compound & space group & system & method & remark & result \\
\hline
hydroxylated HfO$_2$ (monoclinic) (001), 7.6 bridging OH/nm^2 & - & reaction O-H* + O-Hf(C5H5)(NMe2)2* → (O)2Hf(C5H5)(NMe2)* + HNMe2 (later ligand exchange; following O-H* + HfCp(NMe2)3 → O-Hf(C5H5)(NMe2)2* + HNMe2; the grafted Hf is bonded to two O and one OH of the surface), in-plane supercell area 1.06 nm² & r2SCAN+rVV10 & not checked against measurements & reaction energy to the separated products 0.20 eV; reaction energy including product desorption, at the best site found 0.06 eV; reaction energy to the adsorbed products, before desorption -1.15 eV; energy of desorption of the gaseous product 1.35 eV \\
Si(100)-(2×1), with one Cl on each dimer atom & - & etch step (*Si)SiCl3 + Cl(g) → *Si• + SiCl4(g) (Cl• breaking the last Si-Si back bond; once the site has reacted with 2 Cl2; Ge in place of one of the site's Si neighbours), 1.18 nm² cell & transition-state theory on RPBE//r2SCAN+rVV10 & r2SCAN+rVV10 missed its lab check on barriers; a lower path may exist; includes the strain of a crowded layer; semilocal DFT tends to lower or remove radicals' barriers; without the halogen atom's spin-orbit coupling & log10 of the reaction rate per free site (s⁻¹) from the gas at 1 Torr and 25 °C -1.5; log10 of the reaction rate per free site (s⁻¹) from the gas at 1 Torr and 250 °C 1.1; log10 of the reaction rate per free site (s⁻¹) from the gas at 1 Torr and 600 °C 2.5 \\
amorphous InGaZnO4 of low density (5.24 g/cm³) & - & O atom (bonded to 2 In and 1 Ga at 1.82 to 2.23 Å), defect-free, quenched sample 3 & r2SCAN with semicore states & such values missed their lab check; a learned potential made the glass; the sign means little, as η is near 1 & ¹⁷O quadrupole coupling constant (C_Q) 4.60 MHz \\
[WO(OH)2(H2O)3]2+ = [WO2(OH)(H2O)3]+ + H+ (aqueous) & - & - & ωB97M-V/SMD//B3LYP-D4 with no outer waters and a literature proton hydration energy & this method missed its lab check; the method's mean absolute error on like measurements is 4.1 log units & acid ionization constant (pK_a) at 25 °C -14.4; standard-state reaction Gibbs free energy (25 °C) -82.1 kJ/mol \\
F2 adsorbed on fluorinated monoclinic ZrO2(-111), with 18.0 F per nm² & - & coverage 0.75 per nm², intact & r2SCAN+rVV10 & not checked against measurements; the surface is metastable, as it has a lower form; at best metastable, as a reacted form is lower in r2SCAN+rVV10 & binding energy to the surface (negative if bound) -0.22 eV \\
gaseous Pb(OH)3⁺ & - & cation of: trihydroxolead & ωB97M-V//ωB97X-D3(BJ) & - & lowest-energy spin multiplicity 1 \\
amorphous In-Ga-Zn-O (In:Ga:Zn = 2:1:1) & - & O atom (bonded to 1 In, 2 Ga and 1 Zn; 2.65 Å from the defect) at interstitial H (charge -1; as H on metal; nearest metals Zn at 1.6 Å, In at 2.1 Å, Ga at 2.7 Å, Zn at 2.8 Å and In at 3.2 Å) & LAK on r2SCAN geometries & such values missed their lab check; a learned potential made the glass; usually not the lowest form at this charge; the sign means little, as η is near 1 & ¹⁷O quadrupole coupling constant (C_Q) -3.15 MHz \\
H$_3$PO$_4$-aided reaction of Si(NH$_2$)$_3$-NHSi(NH$_2$)$_3$ (SiN cluster model) with liquid water to break the Si-N bond & - & 3 additional explicit waters, etchant concentration 1 mol/L, associative mechanism, alternative to the lowest-energy path located & r2SCAN-D4/SMD//B3LYP-D4 & this method missed its lab check; ωB97M-V's Si-N barriers are far below those from measured etch rates & maximum Gibbs energy rise from the reactants or any minimum to a later transition state at 25 °C 40.8 kJ/mol \\
beta-Si3N4 & P63/m & Cr on Si's site, neutral, 2 unpaired electrons, 1e20 defects/cm³ & r2SCAN + T-matrix and Boltzmann transport & this method missed its lab check; leaves out scattering by the defect's spin or reorientation; this method makes the pure crystal's conductivity far too high & lattice thermal conductivity perpendicular to the c axis at room temperature 82.7 W/mK; c-axis lattice thermal conductivity κ$_L$ at room temperature 153 W/mK \\
gaseous CoHF2 & - & name: difluorohydridocobalt & B2GP-PLYP-D3(BJ)//ωB97X-D3(BJ) & not checked against measurements; not a one-electron transition, so may not be a spectrum's first strong band & anion vertical detachment energy 3.94 eV \\
conversion of surface-bound cyclo[CCH(O)CH$_2$CH$_2$CCHCH$_2$CH] to cyclo[CCH(O)CH$_2$CH$_2$CCHCHCH] by O adatoms, with OH* as co-product, on Rh(211) & - & - & harmonic transition-state theory on optB88-vdW//rev-vdW-DF2 & the same calculation in rev-vdW-DF2 missed its lab check on barriers & common logarithm of the rate constant of the forward reaction in s⁻¹ per site, at 200 °C and unit coverages -1.3; common logarithm of the rate constant of the forward reaction in s⁻¹ per site, at 300 °C and unit coverages 1.2; common logarithm of the rate constant of the forward reaction in s⁻¹ per site, at 400 °C and unit coverages 3.0; log10 of the reverse rate constant in s⁻¹ at 300 °C, per site at unit coverages -5.5 \\
otherwise clean GaN(11-20) & - & reaction H2O(g) + CH3* → OH* + CH4(g) (exchange with a surface group; the molecule's H atom bonds to the surface group's C atom, and the rest of the molecule stays on the surface) at a surface Ga atom, H* on a neighboring N, 1.14 nm² periodic cell & HSE06-D3(BJ)//r2SCAN+rVV10 & its k-points omit Γ, so the gap may be too wide; the saddle covers only part of the step & calculated gap between the highest occupied and lowest unoccupied levels of the thin slab at the transition state (surface states included) 3.47 eV \\
Cl⁺ fragment ion production via e⁻ + SnFCl$_3$ → SnFCl$_2$ + Cl⁺ + 2e⁻ in the gas phase & - & - & ωB97M-V//ωB97X-D3(BJ) & not checked against measurements & thermodynamic threshold (T = 0 K) 16.55 eV \\
SiHCl* → SiCl* + H* on Ru(0001) & - & - & optB88-vdW//rev-vdW-DF2 & the same calculation in rev-vdW-DF2 missed its lab check & barrier height from the adsorbed reactant to the transition state 0.01 eV \\
cyclo[CH$_2$CH$_2$CH$_2$CH$_2$CHCH]* on Mo(111) & - & - & optB88-vdW//rev-vdW-DF2 & the same calculation in rev-vdW-DF2 missed its lab check on binding energies & free energy of adsorption with harmonic vibrational contributions at 200 °C and 10 Pa -0.23 eV; free energy of adsorption with harmonic vibrational contributions at 300 °C and 10 Pa 0.05 eV; free energy of adsorption with harmonic vibrational contributions at 400 °C and 10 Pa 0.33 eV \\
pyridine adsorbed on bare NiAl(110) & - & adsorbed without dissociation, 1.08/nm² & rev-vdW-DF2 & the same calculation in r2SCAN+rVV10 missed its lab check & binding energy to the surface (negative if bound) -1.04 eV \\
low quartz (silicon dioxide) & - & carbon at an interstitial site, total spin moment of 1 μB in the -1 charge state and 0 μB in the -2 charge state & HISS & such values missed their lab check & Franck-Condon photoionization energy for electron release from charge -2 2.66 eV; vertical emission energy for radiative hole capture at charge state -2 6.31 eV \\
one Mo adatom on strained W(110) (ε$_{xx}$ = ε$_{yy}$ = +1.5%) & - & - & DFT (PBEsol) & the same calculation in r2SCAN+rVV10 missed its lab check on metal adatoms & adsorption energy relative to the free atom (negative = bound) -6.393 eV \\
Cu (copper) & Fm$\bar{3}$m & Ru solute substituting for Cu at the 60° dislocation with Burgers vector 1/2⟨110⟩, slip vector 1/2⟨110⟩ on (111), line sense along ⟨110⟩, one defect per 7.6 Å of dislocation length & r2SCAN on PBEsol geometries & this method missed its lab check & defect–dislocation interaction energy, with attraction counted as positive 0.07 eV \\
isolated Sr⁰–Zr⁰ atom pair & - & energy: CM frame, scattering: classical, potential: repulsive part, state: lowest found & scalar-relativistic r2SCAN & not checked against measurements & σ$_m$ at 100 eV 5.02 Å²; σ$_m$ at 300 eV 3.12 Å²; σ$_m$ at 1000 eV 1.64 Å²; σ$_m$ at 3000 eV 0.849 Å² \\
vitreous TiSi$_2$O$_6$ & - & reaction Ti-O + H2O → Ti-OH + H-O of one molecule with one Ti-O bond, one bond selected for low E$_{TS}$, r = 1.75 Å, CN(attacked Ti) = 4 O, CN(leaving O) = 2 Ti, θ(Ti–O–Ti) = 99° & r2SCAN+rVV10 & this method missed its lab check on reaction energies; a learned potential made the glass; other bonds change too; the search is unsure in glasses with a metal; the attacked bond doesn't fully break; counted from a lower form of the glass & Δ$_r$G at 25 °C and gas partial pressures of 1 bar each -0.75 eV; Δ$_r$G at 400 °C and gas partial pressures of 1 bar each -0.16 eV; Δ$_r$G at 900 °C and gas partial pressures of 1 bar each 0.58 eV \\
tetragonal (P42/nmc) HfO2 with Al on 12.5% of the cation sites and compensating vacancies on 3.12% of the O sites, with the dopants clustered on neighbouring sites & - & relaxed lattice, Hf$_{28}$Al$_4$O$_{62}$ simulation cell & HSE06 hybrid DFT & not checked against measurements; the tetragonal cell is distorted, and is tetragonal only on average & tr(ε$_∞$)/3 4.18 \\
A15 Nb3Al & Pm-3n & r2SCAN structure & LAK + Boltzmann transport with a constant mean free path & the same calculation in r2SCAN missed its lab check; the lattice has imaginary phonons at 295 K in one or more functionals & ordinary R$_H$ at 295 K (low-field limit, negative if electron-like) -1.28 ×10⁻¹⁰ m³/C \\
ordered Hf$_{0.5}$Zr$_{0.5}$O$_2$ & P2$_1$ & substitutional tantalum impurity at the hafnium site, ordered alloy & DD-RSH-CAM & this method missed its lab check & maximum stable charge state, q$_{max}$ 1 e; lowest value of q among the stable charge states -3 e \\
loss of one H atom from adsorbed COOH to the surface, forming CO$_2$* and H*, on Si-terminated CoSi$_2$(111) & - & - & rev-vdW-DF2 & this method missed its lab check & barrier height from the adsorbed reactant to the transition state 1.02 eV \\
electron-impact cracking of CH$_2$FCH=CH$_2$ gas to CH$_2$FCCH$_2$⁺ + H + 2e⁻ & - & parent molecule: 3-fluoropropene & PBE0-D3(BJ)//ωB97X-D3(BJ) & - & thermodynamic threshold (T = 0 K) 12.55 eV \\
4H-silicon carbide & - & silicon on the carbon site, 4H polytype, charge +1, spin 1/2, on the quasi-cubic site of C, about C1 symmetry, nucleus: Si with 3 C at 1.85 to 1.88 Å and 1 Si at 2.20 Å, 2.2 Å from the atom with the most spin & HSE06 hybrid DFT & - & Voronoi spin population of the atom 0.081 electrons; s-orbital spin population in the atom's PAW sphere 0.001 electrons; local p-channel spin population (PAW-sphere projection) 0.039 electrons; integrated d spin density inside the atomic PAW sphere 0.012 electrons \\